Ti3Ta3C4Si2 [P3m1], -1.6% biaxial strain in the (0001) plane / GGA-PBE / lattice constant a: 3.078 Å / cell parameter along the c axis: 18.07 Å / calculated density: 8.856 g/cm^3 / average distance from each atom to its closest neighbor: 2.236 Å / min. Ta–1NN distance: 2.180 Å / distance from tantalum to the furthest atom in its first coordination sphere: 2.227 Å
gamma-GeTe [Pnma] / r2SCAN+rVV10 / lattice constant a: 12.01 Å / lattice constant b: 4.186 Å / cell parameter along the c axis: 4.278 Å / calculated density: 6.185 g/cm^3 / average distance from each atom to its closest neighbor: 2.843 Å / min. Te–1NN distance: 2.843 Å [observed: GeTe (R3m): density = 6.2 g/cm³ (approximate)]
SrRuO3 [I4/mcm], +1.5% biaxial strain in the (110) plane / r²SCAN / lattice constant a: 5.542 Å / cell parameter along the c axis: 8.107 Å / calculated density: 6.316 g/cm^3 / average distance from each atom to its closest neighbor: 2.112 Å / min. Ru–1NN distance: 1.970 Å / distance from ruthenium to the furthest atom in its first coordination sphere: 2.027 Å [observed: unstrained SrRuO3 (orthorhombic perovskite, Pnma): density = 6518 kg/m³, or 6.518 g/cm³]
Nb1 Sc1 Se4 [P-6m2] / PBE+D3(BJ) / lattice constant a: 3.461 Å / cell parameter along the c axis: 12.87 Å / calculated density: 5.646 g/cm^3 / average distance from each atom to its closest neighbor: 2.647 Å